Crystal, Symmetry, Theory, Result
Sr2OIF, Cmme, r2SCAN+rVV10, formation energy from the elements -3.11 eV per atom
Lu2Pd2Pb, P4/mbm, DFT-r2SCAN, bulk elastic modulus 97 GPa